First-principles data

r2SCAN gives an ordinary Si-Si bond near the interface between SiO2 and Si(001) (model 2) (1.9 Å into the Si from interface 1, total charge 0, reaction: Si-Si + H2O → Si-OH + H-Si) (remark: one path at one site in one model; not checked against measurements) a ΔE_IS vs. neutral site + H2O(g) of -0.17 eV, an energy of the transition state with respect to the neutral site plus free H2O of 1.58 eV and an E_FS − E(site⁰) − E(H2O, gas) of -0.62 eV.